Calculated properties

When As4Ga7Sb3 (R3, #146) is calculated with r²SCAN, the ρ is 5.425 g/cm³, the mean nearest-neighbour distance is 2.500 Å, the lattice parameter a is 10.97 Å, the c is 10.16 Å and the average Ga-site bond length (4 nearest neighbors) is 2.542 Å.
We ran r²SCAN on Ga4N3P (Amm2, #38) and found that its ρ is 5.421 g/cm³, its mean nearest-neighbour distance is 2.014 Å, its lattice parameter a is 3.359 Å, its b is 6.758 Å and its c is 9.497 Å.
When strontium dibromide (P6_3/mmc, #194) is calculated with HSE06, the ρ is 4.487 g/cm³, the mean nearest-neighbour distance is 3.241 Å, the lattice parameter a is 5.307 Å, the c is 7.508 Å and the average distance from the Br site to its first coordination shell is 3.519 Å. In the lab, SrBr2 (P4/n) shows a density of 4.22 g/cm³ (288 to 298 K).
We ran HSE06 on BN4SbSi (R3, #146) and found that its ρ is 3.546 g/cm³, its mean nearest-neighbour distance is 1.552 Å, its lattice parameter a is 4.839 Å, its c is 15.01 Å and its average Sb-site bond length (4 nearest neighbors) is 1.955 Å.